HSE06 predicts that Sc substituting for Pd (site 1 of 2) in D022 TaPd3 in I4/mmm (1 in 27) has a density of states within about 0.4 eV of the Fermi level of 0.350 states/eV per atom. PBEsol gives In3GaTe4 in R-3m a formation energy of -0.27 eV/atom. vdW-DF3-opt1 gives the (110) NiCu₂Al₃ surface in P4/mmm (10.4 Å film) (remark: doubtful: it includes the strain energy of another functional's geometry) a surface energy of 1.30 J/m2. PBEsol predicts that an atomically thin sheet of hafnium(IV) sulfide has an electron affinity of 5.20 eV. HSE06 gives V substituting for Cr in Sc2CrH6 in Fm-3m (1 in 4) (remark: doubtful) a computed widest gap near the Fermi level of 0.926 eV. r2SCAN gives the (112̄0) BaIr₂PdGa₄ surface in R3̄m (10.6 Å film) a surface energy of 1.09 J/m2. r2SCAN gives InGa₃P₂As₂ in Cm a shortest distance between two atoms of 2.355 Å. PBEsol+DMFT predicts that Sb substituting for Si (site 2 of 3) in Fe11Si5 in Pm-3m (10% Sb) has a largest lasting moment of a d shell in the paramagnet of 2.393 μB and a largest instantaneous moment of a d shell of 2.638 μB.